We ran r2SCAN meta-GGA on the V<sub>O</sub>-F<sub>O</sub> complex in wurtzite beryllium oxide (charge -1) (remark: such values missed their lab check, which had only other elements; functionals differ on Be's initial-state shifts) and found that its initial-state Be 1s BE shift vs. pristine bulk (one atom at 1.2 Å from the defect center, lower-valued of 2 distinct environments there) is -1.84 eV, its Be 1s BE shift vs. defect-free bulk in the initial-state approximation (single atom 1.2 Å from the defect centre, higher-valued of 2 environments at this distance) is -1.04 eV, its Be 1s ΔBE (initial state, defective minus perfect crystal, 2-atom average at 2.1 Å from the defect center) is -0.30 eV, its Be 1s ΔBE (initial state, defective minus perfect crystal, 2-atom average at 2.6 Å from the defect center) is -0.02 eV, its Be 1s binding energy shift relative to defect-free bulk in the initial-state approximation (single atom 3.1 Å from the defect centre) is -1.74 eV and its Be 1s binding energy shift relative to defect-free bulk in the initial-state approximation (single atom 3.7 Å from the defect centre) is -0.62 eV.